Computed values

Formula, Space group, Functional, Result
orthorhombic Ni5 Pt2 V1, "Pbam, no. 55", r2SCAN, μ_V -0.67 μ_B; μ_Pt 0.17 μ_B
triclinic MnAu2(CN)8·8H2O, "P-1, no. 2", r²SCAN+rVV10, μ_Mn 4.21 μ_B
monoclinic Cl5 Na1 Pu1, "C2/c, no. 15", r²SCAN+U, μ_Pu 3.89 μ_B
monoclinic Mn1 Na3 O6 Y2, "C2/m, no. 12", r²SCAN+U, μ_Mn 3.41 μ_B
Hf3VPd12, P4/mmm, r2SCAN, μ_V 1.89 μ_B
orthorhombic Cu2 Ni1 Pd6, "Fmmm, no. 69", r2SCAN, μ_Ni 1.22 μ_B
C8H10MnN12, P-1, r²SCAN+rVV10, μ_Mn 4.18 μ_B
rhombohedral Ce3 Li1 Rb4 Se8, "R-3m, no. 166", r²SCAN+rVV10, μ_Ce 0.42 μ_B
monoclinic Eu1 Np1 O4, "C2/c, no. 15", r²SCAN+U, μ_Eu 5.98 μ_B; μ_Np 1.77 μ_B
triclinic F5 O2 Pd1, "P1, no. 1", r²SCAN+rVV10, μ_Pd -0.05 μ_B
monoclinic Cs4 F7 Pu1, "C2/m, no. 12", r²SCAN+U, μ_Pu 4.35 μ_B
tetragonal Cr1 F4 Sn1, "I4_1md, no. 109", r²SCAN+U, μ_Cr 3.16 μ_B
rhombohedral Ce1 Na4 Np3 Te8, "R-3m, no. 166", r²SCAN+rVV10, μ_Ce 1.04 μ_B; μ_Np 3.85 μ_B
rhombohedral As1 Ca1 Cl1 Eu1, "R3m, no. 160", r²SCAN+rVV10, μ_Eu 6.83 μ_B; μ_As -0.06 μ_B
cubic Ba2CmTiO6, "Fm-3m, no. 225", r2SCAN, local magnetic moment on Cm 5.72 μ_B; μ_Ti 0.05 μ_B; μ_O -0.06 μ_B
Ba6Sr8Ir, R-3, r2SCAN, μ_Ir -0.05 μ_B
monoclinic Ce1 I3 Li1, "P2_1/m, no. 11", r²SCAN+U, μ_Ce 1.45 μ_B
orthorhombic Cr2 Ir1 Ru5, "Amm2, no. 38", r2SCAN, μ_Ir -0.31 μ_B
CrF5, C2/c, r²SCAN+U+rVV10, μ_Cr 0.85 μ_B
orthorhombic Mo1 Ni5 Pt6, "Cmmm, no. 65", r2SCAN, μ_Mo -0.20 μ_B
tetragonal Bi2 Ru1 Ti4, "I4/mcm, no. 140", r2SCAN, μ_Ti 0.41 μ_B; μ_Ru -0.07 μ_B; μ_Bi -0.06 μ_B
tetragonal Ga3 Mn4 V1, "P4/mmm, no. 123", r2SCAN, μ_V -1.96 μ_B
Cu3NiCr8Se16, R3m, r2SCAN, μ_Ni -1.16 μ_B
Ag2PbPuCl8, P-1, r²SCAN+rVV10, μ_Ag -0.05 μ_B; μ_Pu 4.03 μ_B
RbFeCrTe3, P21/m, r²SCAN+rVV10, μ_Fe 3.26 μ_B; μ_Cr -3.12 μ_B
tetragonal Ba5 Ga1 Pd2, "I4/mcm, no. 140", r2SCAN, μ_Ga -0.03 μ_B
orthorhombic Al1 Au1 Zr1, "Pnma, no. 62", r2SCAN, μ_Zr 0.29 μ_B; μ_Au 0.05 μ_B
monoclinic Fr1 Mn1 O12 P4, "P2_1, no. 4", r²SCAN+U, μ_Mn 3.36 μ_B
tetragonal Fe1 V3, "P4/mmm, no. 123", r2SCAN, μ_Fe 1.83 μ_B
Ta5Cr4Rh, P4/mmm, r2SCAN, μ_Rh -0.04 μ_B
trigonal Th2CmO6, "P-3m1, no. 164", r2SCAN, local magnetic moment on Cm 5.93 μ_B
triclinic O12 Pu2 Rb5, "P-1, no. 2", r2SCAN, μ_Pu 0.97 μ_B